Formula  Space group  System  Functional  Remark  Result
Ca$_{2}$PtZn(010) slab  Amm2, orthorhombic  slab thickness = 6.3 Å  BLYP  -  density of states within about 0.2 eV of the Fermi energy 0.438 states/eV per atom
BP  -  thin (10$\bar{1}$0)-oriented layer, thickness ~8 Å, Ga replacing the outermost B atoms  PBE  -  density of states within about 0.2 eV of the Fermi energy 0.360 states/eV per atom
α-Ti(0001) slab  P6$_{3}$/mmc, hexagonal  slab thickness = 11.3 Å  LDA  -  density of states within about 0.2 eV of the Fermi energy 1.360 states/eV per atom
IrCo$_{2}$Ni  -  thin (100)-oriented layer, t$_{film}$ ≈ 10 Å, surface ∥ parent {100}_tet, Al replacing the outermost Co  RPBE  -  density of states within about 0.2 eV of the Fermi energy 1.273 states/eV per atom; spin polarization near the Fermi level -35.33 %; maximum local spin moment 1.776 μ_B
AlB2-type VB$_{2}$(11$\bar{2}$0) slab  -  slab thickness = 9.0 Å  PBEsol  -  density of states within about 0.2 eV of the Fermi energy 0.443 states/eV per atom
CrHf$_{2}$CN$_{2}$(11$\bar{2}$0) slab  P3m1, trigonal  slab thickness = 9.5 Å  PBEsol  -  density of states within about 0.2 eV of the Fermi energy 0.295 states/eV per atom; spin polarization near the Fermi level -8.36 %; maximum local spin moment 1.564 μ_B
ScNbGa$_{2}$  -  thin (110)-oriented layer, thickness ~8 Å, Ta replacing the outermost Nb atoms  optB88-vdW  -  density of states within about 0.2 eV of the Fermi energy 0.756 states/eV per atom
full-Heusler FeCo$_{2}$Si  -  -  PBE  doubtful  density of states within about 0.2 eV of the Fermi energy 0.827 states/eV per atom; spin polarization near the Fermi level -55.94 %
LaAuGe  P6$_{3}$mc, hexagonal  -  WC  doubtful  density of states within about 0.2 eV of the Fermi energy 0.172 states/eV per atom
Mn3Ir  -  (0001) film, about 8 Å thick  PBE  -  density of states within about 0.2 eV of the Fermi energy 1.228 states/eV per atom
ScNbInC  P63mc  (10-10) surface, 14.1 Å film  PBE  -  density of states within about 0.2 eV of the Fermi energy 0.595 states/eV per atom
rutile CrO2  P42/mnm  (100) surface, 4.4 Å film  PBE  -  density of states within about 0.2 eV of the Fermi energy 0.320 states/eV per atom; spin polarization near the Fermi level 100 %; maximum local spin moment 2.048 μ_B